initially clean GaAs(110) with 1.5 Cl atoms added per nm², recoil ejection of AsCl from the surface, single trajectory, recoil energy 6.19 eV, whole AsCl group kicked along the outward surface normal, 3 As–Ga bonds to the surface, group's As atom 1.99 Å below the topmost atom, 1.35 nm² cell, 0 K by r2SCAN molecular dynamics → net rise of the AsCl over the first 16.25 fs 0.520 Å, net rise of the AsCl over the first 33.61 fs 1.03 Å, net rise of the AsCl over the first 52.86 fs 1.52 Å, net rise of the AsCl over the first 76.21 fs 2.01 Å, net rise of the AsCl over the first 107.47 fs 2.53 Å, net rise of the AsCl over the first 147.66 fs 3.02 Å